First-principles data

| Crystal | Symmetry | Theory | E_f [eV/atom] | measured |
|---|---|---|---|---|
| GeSbTe | P3̄m1, trigonal | r²SCAN+rVV10 | 0.0 | - |
| SrAg4Sb2 | R-3m | r2SCAN meta-GGA | -0.4 | - |
| smithsonite (ZnCO3) | R-3c | r2SCAN meta-GGA | -1.6 | formation enthalpy = -812.78 kJ/mol (smithsonite, 298.15 K) |
| Ti₄Mo₃Zn | R3̄m, rhombohedral | r2SCAN meta-GGA | 0.0 | - |